DFT results

Within transition-state theory on ωB97M-V//r2SCAN+rVV10, HfCl4 adsorbed on a full inhibitor layer of butanethiol (bound by BuSH → C4H9S* + H*; 0.7 per nm²) on dried amorphous SiO2, with strained, exposed Si and 1.4 free OH per nm² (1.45 nm² cell, gas at 10 Pa) (remark: not checked against measurements; one patch of a glass that a learned potential made; the slab has a lower form; with estimated vibrations) is found to have a log10 of the equilibrium site occupancy (fraction of sites) by the intact molecule at 250 °C, neglecting reactions of -2.3.

A Zn atom (bonded to 5 O; to 4 O without the defect; 2.69 Å from the defect) at interstitial H (charge -1; as a hydroxyl; nearest metals Zn at 2.5 Å, In at 2.7 Å, Zn at 2.7 Å, Ga at 3.0 Å and Zn at 3.2 Å) in amorphous InGaZnO4 of low density (5.24 g/cm³) was studied in HSE06 on r2SCAN geometries (remark: such values missed their lab check; a learned potential made the glass; metals trap two of the electrons, and in HSE06 such forms are almost never as stable as charge +1; includes a lasting rearrangement of the glass), where its ⁶⁷Zn C_Q equals -21.0 MHz.

Within transition-state theory on rev-vdW-DF2//r2SCAN+rVV10, the reaction Ru(EtCp)2 → C14H17Ru* + H* (by C-H scission; Ru(EtCp)2 = bis(ethylcyclopentadienyl)ruthenium) at a full inhibitor layer of 1,2-ethanedithiol (bound by ethanedithiol → C2H5S2* + ½ H2; 3.2 per nm²) on bare (0001) face of ruthenium (1.57 nm² surface unit cell, gas-phase pressure of 10 Pa) (remark: not checked against measurements; assumes that the H is carried off; other bonds change too; the inhibitors move aside, over an unknown barrier; with estimated vibrations) is found to have a log10 of the net turnover frequency in s⁻¹ at 150 °C, neglecting competing reactions of -5.2, a log10 of the net turnover frequency in s⁻¹ at 250 °C, neglecting competing reactions of -4.6 and a log10 of the net turnover frequency in s⁻¹ at 350 °C, neglecting competing reactions of -4.0.

Within optB88-vdW//r2SCAN+rVV10, the reaction [C5H7O2]* + AlMe2(OiPr) → Me* + [C5H7O2]AlMe(OiPr)* (AlMe2(OiPr) = isopropoxodimethylaluminium) at a full inhibitor layer of acetylacetone (enol) (bound by Hacac + OH* → C5H7O2* + H2O; 3.6 per nm²) on amorphous Al2O3 with 7.2 OH per nm² (1.11 nm² cell) (remark: not checked against measurements; a product has no bond to the surface, and might desorb; one patch of a glass that a learned potential made; the slab has a lower form) is found to have a reaction energy from the separated reactants to the adsorbed products of -2.53 eV.